Formula	Symmetry	Case	Theory	Remark	Result
InNb$_4$C$_2$Se (11-20)	P-6m2, #187	6.5 Å thick film	PET-OMAD-S (machine-learned potential)	-	γ$_{surf}$ 2.12 J m-2
InCr3VTe8	R3m	neutral Cr-on-Te antisite (next to 2 Cr and 1 V), 26-atom cell, from the pure elements	vdW-DF2	doubtful: it includes the strain energy of another functional's geometry	formation energy 3.66 eV
PdK$_4$As$_2$	R-3m, #166	-	PBEsol	-	ΔH$_f$ -0.30 eV atom⁻¹
MnK$_2$H$_6$	Fm-3m, #225	-	vdW-DF-cx+SOC	doubtful	hole effective mass m$_h$* harmonically averaged over directions 2.401 mₑ
AuTa$_4$C$_3$	P6$_3$/mmc, #194	-	HSE06	-	C$_{33}$ 424.4 GPa; C$_{44}$ 100.7 GPa; Poisson's ratio ν$_H$ in the Hill approximation 0.294
RuTa$_2$ (001)	I4/mmm, #139	9.7 Å thick film	PBEsol	-	work function Φ 4.27 eV
Sn$_2$NbS$_6$	P-31m, #162	-	rVV10	-	near-Fermi-level density of states (DOS, window half-width ≈ 0.2 eV) 0.263 states/eV per atom; Hill-averaged shear modulus G$_H$ 19.64 GPa; isotropic Young's modulus in the Voigt–Reuss–Hill (VRH) scheme 49.92 GPa; C$_{11}$ 111.2 GPa; C$_{12}$ 36.26 GPa; C$_{13}$ 15.62 GPa
Zn$_2$Sc$_2$O$_5$	P-3m1, #164	-	r2SCAN+D3(BJ)-ATM	-	hole effective mass m$_h$* harmonically averaged over directions 1.321 mₑ